Formula & Symmetry & System & Method & Remark & Result \\
\hline
amorphous gallium-zinc oxide (1:1 Ga:Zn) & - & O atom (bonded to 2 Ga; to 2 Ga and 1 Zn without the defect; 3.57 Å from the defect) at interstitial H (charge -1; as a hydroxyl; nearest metals Ga at 2.3 Å, Zn at 2.5 Å, Zn at 2.8 Å, Zn at 2.9 Å and Zn at 3.0 Å) & HSE06 on r2SCAN geometries & such values missed their lab check; a learned potential made the glass; metals trap two of the electrons, and in HSE06 such forms are almost never as stable as charge +1; includes a lasting rearrangement of the glass & ¹⁷O QCC (C_Q) 4.60 MHz \\
additional In atom in organosilicate glass (SiCOH) containing one CH3 group for every three Si & - & energetically preferred site of each cell, arithmetic mean over cells & DFT (r2SCAN) & not checked against measurements; the glass is a bond-switching model; inside a band & (+2/+1) defect level above the top of the valence band -0.32 eV \\
gaseous P(NH2)⁺ & - & doublet, cation of: amidophosphorus & ωB97X-D3(BJ) & - & phosphorus–nitrogen distance 1.586 Å \\
Si(OH)$_{3}$-H + HO$_{2}$⁻ reaction (Si–H oxidation in water) & - & 3 additional explicit water molecules, 1 M etchant, stepwise oxidation & ωB97M-V/SMD//B3LYP-D4 & this method missed its lab check; probably too high, as this functional overestimates saddles with a long O-O bond & overall free-energy barrier ΔG‡ (25 °C, largest climb from the reactants or any earlier minimum) 65.2 kJ/mol; log10 of the per-bond transition state theory rate in s⁻¹ at 25 °C in 1 M etchant 1.4; common logarithm of the per-bond second-order rate constant k$_{2}$ in L mol⁻¹ s⁻¹ (Eyring theory, 25 °C, infinite dilution) 3.0 \\
H-terminated Si$_{0.5}$Ge$_{0.5}$(100)-(2×1) (one H per dimer atom) after adsorption of 6.5 O atoms/nm² & - & removal of one surface atom as SiH(g), surface area of 1.23 nm² per cell & r2SCAN+rVV10 & not checked against measurements; a rebuilt layer, which a real surface needn't reach; an upper bound; one random arrangement of the alloy & ΔE$_{removal}$ at the most favorable site found, with any ligands drawn from the surface 6.69 eV \\
TaN (tantalum nitride) & P$\bar{6}$m2 & B bound to the Ta vacancy, B coordinated by 2 N & RPBE on rescaled r2SCAN geometries & not checked against measurements & interstitial B–vacancy binding energy without zero-point correction (positive = attractive) 3.48 eV; energy released when the vacancy captures an interstitial B atom (positive if exothermic, with r²SCAN zero-point correction) 3.48 eV \\
bixbyite indium oxide & - & Re-for-In substitution (ReIn), lowest-energy structure taken separately for each charge & DFT (r2SCAN) & the supercell may bias an open shell's anisotropy; not checked against measurements & (dE_f/dε_∥)_min over orientations, (001) biaxial strain, tension positive, q = +3, E$_{F}$ = E$_{VBM}$ -45 meV/%; max. slope of formation energy vs. (001) biaxial tensile strain across orientational variants of the defect, q = +3, E$_{F}$ = VBM -7 meV/%; strain derivative of the defect formation energy for uniaxial stress along [110] (tensile strain positive), charge state +3, E$_{F}$ at the VBM, minimum over defect orientations -22 meV/%; max. dE_f/dε over orientations (uniaxial stress ∥ [110], tensile ε > 0, q = +3, E$_{F}$ = E$_{VBM}$) -2 meV/% \\
alpha-gallium oxide & - & F-for-O substitution (FO), dopant-favourable growth limit, (Δμ_F, Δμ_O) = (-3.82, -3.34) eV with respect to the elements & r2SCAN with HSE06 band edges & not checked against measurements & ΔE$_{f}$(q = +1) with the Fermi energy at the VBM -3.18 eV; defect formation enthalpy with the Fermi energy at midgap -0.86 eV \\